Simulation summary

We ran DFT (LDA) on the (112̄0) surface of MoNiCu in P6̄m2 (6.1 Å film) (remark: doubtful: it includes the strain energy of another functional's geometry) and found that its E_surf is 3.04 J/m2.